First-principles data

When cleavage fracture on (10-14) planes in alumina (R-3c) (corundum-type structure, a cut that shares one atomic plane's atoms between the two sides, with O outermost on both sides) is calculated with r²SCAN (remark: this cut was chosen for its relaxed work, and a flat one may break fewer bonds), the max. atomic magnetic moment (rigid cleavage, fully separated) is 0.29 Bohr magnetons.

We ran PBEsol on a free-standing 1.1 nm thick (11-20) film of Co (P63/mmc) (9 atomic layers) (remark: a lower magnetic state may have been missed) and found that its maximum atomic magnetic moment is 1.86 Bohr magnetons, its algebraically smallest magnetic moment on any atom (largest moment defined as positive) is 1.55 Bohr magnetons and its signed sum of atomic magnetic moments in the 18-atom cell is 29.62 Bohr magnetons.

We ran RPBE on rescaled r2SCAN geometries on a free-standing wire, 0.43 nm across and running along [001], of titanium trialuminide (I4/mmm) (D022 structure, 8 atoms per repeat, as Al6Ti2) (remark: partly reconstructed from the ideal cut) and found that its maximum atomic magnetic moment is 1.47 Bohr magnetons, its algebraically smallest magnetic moment on any atom (largest moment defined as positive) is -0.03 Bohr magnetons and its signed sum of atomic magnetic moments in the 8-atom cell is 2.94 Bohr magnetons.

When a free-standing (0001) slab, 0.22 nm thick, of tantalum disilicide (P6222) (1 atomic layer) is calculated with PBEsol on rescaled r2SCAN geometries (remark: the relaxation wasn't fully converged), the maximum atomic magnetic moment is 0.74 Bohr magnetons, the algebraically smallest magnetic moment on any atom (largest moment defined as positive) is 0.00 Bohr magnetons and the signed sum of atomic magnetic moments in the 3-atom cell is 0.74 Bohr magnetons.

We ran r²SCAN on (10-10) cleavage through a layer of substitutional Cd on Al sites in aluminum nitride (P63mc) (wurtzite structure, 1.62 Cd per nm² or 1 per 4 primitive cells of the plane, neutral cell, cut between atomic planes 1.79 Å apart, with Al and N outermost on both sides) and found that its maximum atomic moment m_max at a rigid cleavage opening of 0.25 Å is 0.39 Bohr magnetons, its maximum atomic moment m_max at a rigid cleavage opening of 0.45 Å is 0.40 Bohr magnetons, its maximum atomic moment m_max at a rigid cleavage opening of 0.65 Å is 0.41 Bohr magnetons, its maximum atomic moment m_max at a rigid cleavage opening of 0.9 Å is 0.41 Bohr magnetons, its maximum atomic moment m_max at a rigid cleavage opening of 1.4 Å is 0.43 Bohr magnetons and its maximum atomic moment m_max at a rigid cleavage opening of 2.2 Å is 0.47 Bohr magnetons.

We ran PBEsol on rescaled r2SCAN geometries on a free-standing (0001) slab, 3.01 nm thick, of titanium (P63/mmc) (13 atomic layers) (remark: functionals differ widely on its moments) and found that its maximum atomic magnetic moment is 0.10 Bohr magnetons, its algebraically smallest magnetic moment on any atom (largest moment defined as positive) is -0.02 Bohr magnetons and its signed sum of atomic magnetic moments in the 13-atom cell is 0.16 Bohr magnetons.

We ran RPBE on rescaled r2SCAN geometries on a free-standing (110) slab, 1.78 nm thick, of zirconium nitride (Fm-3m) (11 atomic layers) and found that its maximum atomic magnetic moment is 0.22 Bohr magnetons, its algebraically smallest magnetic moment on any atom (largest moment defined as positive) is -0.01 Bohr magnetons and its signed sum of atomic magnetic moments in the 22-atom cell is 0.43 Bohr magnetons.